Ti2SiAsTe2 (P-4m2) / r2SCAN+rVV10 / elastic tensor component C11: 174 GPa / elastic tensor component C12: 47.5 GPa / elastic tensor component C13: 20.5 GPa / elastic tensor component C33: 47.2 GPa / elastic tensor component C44: 19.3 GPa / elastic tensor component C66: 71.6 GPa
CsHg2Br5 (P21/m) / r2SCAN+rVV10 / first-neighbor distance r(Hg–Br): 2.46 Å / first-neighbor distance r(Cs–Br): 3.70 Å
SrCa(CO3)2 (C2/c) / r2SCAN meta-GGA / mean Bader charge on strontium atoms: 1.70 e / mean Bader charge on calcium atoms: 1.67 e / mean Bader charge on carbon atoms: 2.36 e / mean Bader charge on oxygen atoms: -1.35 e
K5OBr2Cl (Immm) / r2SCAN+rVV10 / effective electron mass in the a direction: 0.42 m₀ / electron m* (∥ b): 0.44 m₀ / electron mass parallel to the c-axis: 0.48 m₀
NbTeSe (P3m1) / r2SCAN+rVV10 / electric field gradient V_zz at Se: -1.63 ×10²¹ V/m² / η_Q(Se): 0.00
TiNb2In (P4/mmm) / r2SCAN meta-GGA / mean Bader basin volume V_Bader of Ti: 12.1 Å^3 / mean Bader basin volume V_Bader of Nb: 19.3 Å^3 / mean Bader basin volume V_Bader of In: 22.6 Å^3
PdCuAu2 (Fm-3m) / r2SCAN meta-GGA / average volume per atom: 15.5 A^3/atom
Ca5TaN5 (Pbcm) / r2SCAN meta-GGA / electron DOS effective mass: 0.43 m₀ / effective density of states for electrons at T = 300 K: 7.1e+18 per cm³ / energy difference between the first and second conduction bands: 0.49 eV / hole effective mass m_p*: 4.7 m₀ / valence band DOS mass: 4.8 m₀ / valence band effective density of states N_v at 300 K: 2.7e+20 per cm³